Computed values

Y$_{12}$Ni$_6$Sb (Im$\bar{3}$) by r2SCAN => electric field gradient V$_{zz}$ at Sb 0.00 ×10²¹ V/m²
Cs$_2$Mg$_2$BiSb (P4mm) by r2SCAN+rVV10 => electric field gradient V$_{zz}$ at Mg 0.35 ×10²¹ V/m², Mg-site field-gradient asymmetry parameter 0.40, Mg quadrupolar coupling magnitude 1.68 MHz, maximum magnesium nuclear quadrupole resonance (NQR) frequency 0.489 MHz, electric field gradient V$_{zz}$ at Bi 4.62 ×10²¹ V/m², Bi-site field-gradient asymmetry parameter 0.00
Co$_5$FeS$_8$ (F$\bar{4}$3m) by r2SCAN => electric field gradient V$_{zz}$ at Fe 12.9 ×10²¹ V/m², Fe-site field-gradient asymmetry parameter 0.00
RuPd2Pt (P4mm) by r2SCAN => electric field gradient V$_{zz}$ at Ru -1.39 ×10²¹ V/m², Ru-site field-gradient asymmetry parameter 0.00, Ru quadrupolar coupling magnitude 15.5 MHz, maximum ruthenium nuclear quadrupole resonance (NQR) frequency 4.64 MHz
LiSrSmS$_3$ (C2/m) by r2SCAN => electric field gradient V$_{zz}$ at Li -0.129 ×10²¹ V/m², Li-site field-gradient asymmetry parameter 0.17, Li quadrupolar coupling magnitude 0.125 MHz, maximum lithium nuclear quadrupole resonance (NQR) frequency 0.063 MHz, electric field gradient V$_{zz}$ at Sr 3.22 ×10²¹ V/m², Sr-site field-gradient asymmetry parameter 0.29
KCuPaTe3 (Cmcm) by r2SCAN+rVV10 => electric field gradient V$_{zz}$ at K 0.34 ×10²¹ V/m², K-site field-gradient asymmetry parameter 0.20, K quadrupolar coupling magnitude 0.490 MHz, maximum potassium nuclear quadrupole resonance (NQR) frequency 0.246 MHz, electric field gradient V$_{zz}$ at Cu -0.26 ×10²¹ V/m², Cu-site field-gradient asymmetry parameter 0.25
RbTl2MnI6 (P1) by r2SCAN+U+rVV10 => electric field gradient V$_{zz}$ at Rb -1.36 ×10²¹ V/m², Rb-site field-gradient asymmetry parameter 0.99, Rb quadrupolar coupling magnitude 4.38 MHz, maximum rubidium nuclear quadrupole resonance (NQR) frequency 2.52 MHz, electric field gradient V$_{zz}$ at Mn -1.90 ×10²¹ V/m², Mn-site field-gradient asymmetry parameter 0.34
BaAg$_2$SiTeS$_3$ (P1) by r2SCAN+rVV10 => electric field gradient V$_{zz}$ at Ba -3.61 ×10²¹ V/m², Ba-site field-gradient asymmetry parameter 0.85, Ba quadrupolar coupling magnitude 20.6 MHz, maximum barium nuclear quadrupole resonance (NQR) frequency 11.4 MHz, electric field gradient V$_{zz}$ at Si 1.55 ×10²¹ V/m², Si-site field-gradient asymmetry parameter 0.55
KCu$_2$F$_8$ (I422) by r2SCAN => electric field gradient V$_{zz}$ at K -1.57 ×10²¹ V/m², K-site field-gradient asymmetry parameter 0.00, K quadrupolar coupling magnitude 2.29 MHz, maximum potassium nuclear quadrupole resonance (NQR) frequency 1.14 MHz, electric field gradient V$_{zz}$ at Cu -16.1 ×10²¹ V/m², Cu-site field-gradient asymmetry parameter 0.36
C5H8IN3 (P21/c) by r2SCAN+rVV10 => electric field gradient V$_{zz}$ at I -2.89 ×10²¹ V/m², I-site field-gradient asymmetry parameter 0.92, I quadrupolar coupling magnitude 48.1 MHz, maximum iodine nuclear quadrupole resonance (NQR) frequency 12.9 MHz
BaZnOS (Cmcm) by r2SCAN => electric field gradient V$_{zz}$ at Ba -5.13 ×10²¹ V/m², Ba-site field-gradient asymmetry parameter 0.95, Ba quadrupolar coupling magnitude 29.3 MHz, maximum barium nuclear quadrupole resonance (NQR) frequency 16.7 MHz, electric field gradient V$_{zz}$ at Zn -0.66 ×10²¹ V/m², Zn-site field-gradient asymmetry parameter 0.28
ScRh3Si2 (Imma) by r2SCAN => electric field gradient V$_{zz}$ at Sc -2.16 ×10²¹ V/m², Sc-site field-gradient asymmetry parameter 0.09, Sc quadrupolar coupling magnitude 11.5 MHz, maximum scandium nuclear quadrupole resonance (NQR) frequency 2.46 MHz, electric field gradient V$_{zz}$ at Si -3.92 ×10²¹ V/m², Si-site field-gradient asymmetry parameter 0.55